Computed values

compound; symmetry; theory; result
CrTiAsO6; P-31c; r2SCAN+U; "me* (∥ ab) 3.7 m_0; electron mass parallel to the c-axis 2.9 m_0"
LaAgAl5; P4/mmm; r²SCAN; formation energy -0.15 eV/atom